Task: estimate the r2SCAN+rVV10 result for initially unpassivated silver (100) surface with oxygen adsorbed to an areal density of 3.0 atoms/nm² (simulation cell with a 1.33 nm² cross-section parallel to the surface) (remark: from a provisional projection).
Answer: baseline mean ICOHP per surviving Ag–Ag back bond, prior to modification, surface Ag that goes on to bond 1 added O -0.65 eV and final-state average ICOHP of the unbroken back bonds to Ag of surface Ag atoms having 1 added O neighbors -0.60 eV